r2SCAN run on Hf4TaN4 (I4/m), interstitial S finished: binding energy for single-S insertion = 0.00 eV, ΔV_rel(S_i) = 12.7 Å3, Δμ_tot of the cell upon incorporation of a single S atom = 0.00 μB
r2SCAN run on NiPt₃Si₄ (No. 11), point defect Sᵢ (remark: with the framework broken) finished: binding energy for single-S insertion = -2.67 eV
r2SCAN+rVV10 run on Y₃As₂Te (No. 164), point defect Sᵢ finished: binding energy for single-S insertion = -0.55 eV, ΔV_rel(S_i) = 28.0 Å3, Δμ_tot of the cell upon incorporation of a single S atom = 0.00 μB
r2SCAN run on Hf4SiN3 (P63/mmc), interstitial S (remark: with the framework broken) finished: binding energy for single-S insertion = 0.64 eV
r2SCAN run on SrBiO3 (P21/c), interstitial S finished: binding energy for single-S insertion = -0.16 eV, ΔV_rel(S_i) = 60.7 Å3, Δμ_tot of the cell upon incorporation of a single S atom = 0.00 μB
r2SCAN+rVV10 run on Hg₂ZnTe₃ (No. 9), point defect Sᵢ finished: binding energy for single-S insertion = -0.95 eV, ΔV_rel(S_i) = 22.1 Å3, Δμ_tot of the cell upon incorporation of a single S atom = 0.00 μB
r2SCAN run on PdGe₆₄ (No. 166), point defect Sᵢ (remark: with the framework broken) finished: binding energy for single-S insertion = -1.26 eV
r2SCAN run on titanium orthosilicate (TiSiO₄) (No. 216), point defect Sᵢ finished: binding energy for single-S insertion = -1.87 eV, ΔV_rel(S_i) = -52.0 Å3, Δμ_tot of the cell upon incorporation of a single S atom = 0.00 μB